Calculated properties

compound  symmetry  system  method  remark  net spin moment of the cell [μB]  largest spin moment on one atom [μB]
Mg3Ni5O8  R-3m  Cu substituting for Ni (site 1 of 3), 1 in 10  LDA+U  not the ground state  17  1.698
MgVO₃  #63  Ni_V defect, 16.7% Ni doping  DFT-PBEsol  doubtful: the moment doesn't fit the electron count, so bands are partly filled on this k-mesh  6.044  1.612
SrCa₃O₄  #221  Bi_Sr defect, on 1 of 4 sublattice sites  DD-RSH-CAM  doubtful  0.250  0.061
Cd₆S₄SeTe  #156  neutral V_Cd defect (site 4 of 6), 36-atom host supercell  DFT-PBEsol  doubtful  0.222  0.111
arsenic triselenide  #12  W_As defect (3-fold site), on 1 of 12 sublattice sites  TPSS  -  3  1.667
Cs₂NaMnH₆  #164  neutral Csᵢ defect, 60-atom host supercell  HISS  -  13  1.898
MnO2  Fd-3m  neutral Mn vacancy, 24-atom cell  DFT-PBEsol  not the ground state  17  2.481
NbCl₂I₂  #71  neutral V_I defect (site 2 of 2), 40-atom host supercell  DFT-PBEsol  -  0.974  0.202
CsNiF3  R3m  Co substituting for Ni (site 1 of 2), 1 in 6  DFT-r2SCAN  -  5  2.670
gallium(II) sulfide  #166  Ti_Ga defect, on 1 of 14 sublattice sites  r2SCAN+D3(BJ)-ATM  -  1  0.782
ZnGa₂SnN₄  #82  neutral Zn_Sn defect, 40-atom host supercell  N12  doubtful: the moment doesn't fit the electron count, so bands are partly filled on this k-mesh  1.187  0.139
W₂Mo₂S₃Te₅  #156  Sb_S defect (site 3 of 3), on 1 of 12 sublattice sites  rVV10  doubtful: the moment doesn't fit the electron count, so bands are partly filled on this k-mesh  0.531  0.075
alpha-tellurium dioxide  #92  Mo_Te defect, 12.5% Mo doping  TASK  -  2.001  1.774
LaCrOSe₂  #12  Pt_Cr defect (12-fold site), on 1 of 6 sublattice sites  DFT-HSE06  -  14.8  3.143
Ba₃ZrTi₂O₉  #38  neutral Zrᵢ defect, 30-atom host supercell  r2SCAN+rVV10  doubtful: the moment doesn't fit the electron count, so bands are partly filled on this k-mesh  1.875  0.410
InAlO3  R3  Zn substituting for Al (site 2 of 2), 1 in 8  PBEsol+U  -  0.999  0.115